- gaseous SnFBr⁻, doublet, anion of: bromofluorotin: ωB97X-D3(BJ) R_Sn–F 2.014 angstrom, R_Sn–Br 2.646 angstrom, bond angle ∠(Br–Sn–F) 96 degrees
- 4H-SiC (P6$_{3}$mc), magnesium replacing silicon, substitutional 2a site bonded to 4 C, mean bond length at the site 1.88 Å, chemical-potential limit that minimises the formation energy, μ_Mg − μ_Mg(elemental) = -0.01 eV, μ_Si − μ_Si(elemental) = -0.59 eV: r2SCAN with HSE06 band edges (remark: a lower state may be missing; not checked against measurements) E$_{f}$(q = -2, E$_{F}$ = E$_{VBM}$) 6.22 eV, ΔH$_{f}$ (E$_{F}$ = E$_{VBM}$ + E$_{g}$/2) 3.08 eV
- bixbyite Y$_{2}$O$_{3}$, interstitial chlorine (Cl$_{i}$) diffusion, path: the lowest for long-range travel, charge -1: r2SCAN (remark: not checked against measurements) E$_{m}$ 1.91 eV
- amorphous InGaZnO4, O atom (bonded to 2 In, 1 Ga and 1 Zn; 2.89 Å from the defect) at an O vacancy holding one H (charge +1; as H on metal; the missing O was bonded to 3 In; nearest metals In at 2.0 Å, In at 2.1 Å, In at 2.3 Å, Zn at 3.1 Å and In at 3.1 Å): r2SCAN (remark: not checked against measurements; a learned potential made the glass; without the cell's charged background, about 0.2 eV higher per unit of positive charge; with the core hole its sign may differ) O 1s binding energy shift in the initial-state approximation, relative to the O mean in the pristine film -0.30 eV, O 1s BE shift (initial state only, same atom, defective minus pristine) 0.01 eV